DFT results

With r2SCAN meta-GGA, we obtain for a neutral Te vacancy (3-fold site) in Nb2Te3 (P21/m) (30-atom cell) a N(E) within ~0.4 eV of E_F of 0.523 states/eV per atom.
With vdW-DF3-opt2, we obtain for In5Sn2Bi4 (P2/m) a N(E) within ~0.4 eV of E_F of 0.505 states/eV per atom.
With SG4, we obtain for a neutral missing niobium atom (next to 1 Pd and 7 Ta) in Ta5Nb6Pd (Immm) (supercell of 24 atoms) a N(E) within ~0.4 eV of E_F of 1.119 states/eV per atom.
With r2SCAN meta-GGA, we obtain for iridium incorporated on the vanadium sublattice (12-fold site) in V3B2 (P4/mbm) (1-in-18 replacement) a N(E) within ~0.4 eV of E_F of 0.406 states/eV per atom.
Calculations on Pd8Zn3P2 (Cmmm) with r2SCAN meta-GGA yield a N(E) within ~0.4 eV of E_F of 0.255 states/eV per atom.
Calculations on lithium incorporated on the copper sublattice in Y3Cu4Si4 (C2/m) (1-in-12 replacement) with GGA-PBEsol yield a N(E) within ~0.4 eV of E_F of 0.249 states/eV per atom.
With r²SCAN+rVV10, we obtain for a neutral missing boron atom in BaIr2B2 (I4/mmm) (supercell of 25 atoms) a N(E) within ~0.4 eV of E_F of 0.371 states/eV per atom.
With r2SCAN meta-GGA, we obtain for Ta3Nb3Pt2 (R32) a N(E) within ~0.4 eV of E_F of 0.969 states/eV per atom.